First-principles data

Crystal & Space group & System & Theory & V/N [Å^3/atom] \\
\hline
tetragonal Ga$_{3}$AlBa$_{2}$Te$_{8}$ & #111 & - & GGA-PBEsol & 33.7 \\
LaFe2Ga2 & I4/mmm & - & MACE-MPA-0 (machine-learned potential) & 18.4 \\
orthorhombic Rh$_{2}$Ta & #65 & -1.6% (001) biaxial strain & PET-OMAD-S (machine-learned potential) & 14.4 \\
Sn3ZnO4 & Amm2 & - & rVV10 & 18.4 \\